First-principles data

monoclinic YLi<sub>2</sub>SbSe<sub>4</sub> (P2/m) by r2SCAN => enthalpy of formation -1.3 eV per atom
triclinic ZnCdI<sub>3</sub>Br (P1) by HSE06+D3(BJ) => enthalpy of formation -1.0 eV per atom
tetragonal CdPt<sub>2</sub>Fe (P4/mmm) by PET-OMat-S (machine-learned potential) => enthalpy of formation -0.3 eV per atom
rhombohedral AuScTe<sub>2</sub> (R3m) by MACE-MPA-0 (machine-learned potential) => enthalpy of formation -0.8 eV per atom
monoclinic BiInO<sub>4</sub> (C2/c) by r2SCAN => enthalpy of formation -1.2 eV per atom
monoclinic TiLa<sub>2</sub>FeO<sub>6</sub> (P2<sub>1</sub>/c) by r2SCAN => enthalpy of formation -3.2 eV per atom
chalcopyrite InAuTe<sub>2</sub> by N12 => enthalpy of formation -0.2 eV per atom
rhombohedral TiZr<sub>3</sub>S<sub>8</sub> (R-3m) by LDA => enthalpy of formation -1.6 eV per atom